DFT results

| Formula | Symmetry | Functional | Energy of mixing from Ba2TeH2 and Ba2SeH2 in the I4/mmm structure [meV/atom] |
|---|---|---|---|
| Ba4TeSeH4 | No. 65 | RPA@r²SCAN | 9.866 |